Simulation summary

| formula | system | method | Mo–O(ligand) bond length [Å] | bond distance between molybdenum and the oxo oxygen [Å] |
|---|---|---|---|---|
| MoO₃(H₃SiO₄)⁻ (aq) | tetrahedral, singlet, ligand bound by 1 O, protonated at O ×3; ligand, in any protonation state: silicate | B3LYP-D4/C-PCM with no outer waters | 1.907 | 1.736 |